Calculations on C₆H₁₄Mo₂N₂O₈S₄Zn (P2₁) with r²SCAN+rVV10 yield an average Bader charge of N of -1.15 e, an average Bader charge of H of 0.35 e, an average Bader charge of Zn of 1.17 e, an average Bader charge of Mo of 1.99 e, an average Bader charge of C of 0.65 e and an average Bader charge of O of -1.16 e.

With r²SCAN+rVV10, we obtain for Sr(OH)Cl·4H₂O (P1̄) an average Bader charge of Sr of 1.69 e, an average Bader charge of O of -1.28 e, an average Bader charge of H of 0.61 e and an average Bader charge of Cl of -0.79 e.

Calculations on Sr₂Pd₄BiSb₃ (strontium palladium bismuth antimonide) (P4̄m2) with r2SCAN yield an average Bader charge of Sr of 1.44 e, an average Bader charge of Pd of -0.66 e, an average Bader charge of Bi of 0.14 e and an average Bader charge of Sb of -0.13 e.

Calculations on ZrNbAg (P4/nmm) with r2SCAN yield an average Bader charge of Zr of 1.07 e, an average Bader charge of Nb of -0.35 e and an average Bader charge of Ag of -0.72 e.